Calculated properties

| formula | symmetry | theory | result |
|---|---|---|---|
| Nb6MoSn | Pm-3 | DFT (r2SCAN) | interband contribution to ε_2 at 0.5 eV 100; interband contribution to ε_2 at 0.75 eV 86; interband contribution to ε_2 at 1 eV 79; interband contribution to ε_2 at 1.25 eV 61; interband contribution to ε_2 at 1.5 eV 45; interband contribution to ε_2 at 2 eV 29 |
| Rh4CuGa3 | R-3m | DFT (r2SCAN) | interband contribution to ε_2 at 3 eV 13; interband contribution to ε_2 at 5 eV 5.1 |
| CaRu4P3 | P4/mmm | DFT (r2SCAN) | interband contribution to ε_2 at 0.5 eV 75; interband contribution to ε_2 at 0.75 eV 47; interband contribution to ε_2 at 1 eV 28; interband contribution to ε_2 at 1.25 eV 19; interband contribution to ε_2 at 1.5 eV 16; interband contribution to ε_2 at 2 eV 10 |
| L12 TiAl3 | Pm-3m | DFT (r2SCAN) | interband contribution to ε_2 at 3 eV 18; interband contribution to ε_2 at 5 eV 16 |